Calculated properties

* CH3CH(CH2)CH3 ligand loss from adsorbed Al(CH3CH(CH2)CH3)3, Al(CH3CH(CH2)CH3)3* → Al(CH3CH(CH2)CH3)2* + CH3CH(CH2)CH3*, on the Al-terminated Ni2Al3(10-11) surface: RPBE//rev-vdW-DF2 (remark: the reactant is unbound in this method, so this means little) activation energy from the adsorbed reactant 0.01 eV
* the reaction AlH3(N(CH3)3)* → AlH2(N(CH3)3)* + H* on Al/Ni-terminated NiAl(110) precovered with 3.2 PF3 per nm², 0.94 nm² cell: rev-vdW-DF2 (remark: this method missed its lab check on clean surfaces' barriers) activation energy from the adsorbed reactant 0.01 eV, ETS relative to the gas-phase reactant -2.06 eV, change in transition-state energy from the clean surface, with both energies relative to the gas -0.21 eV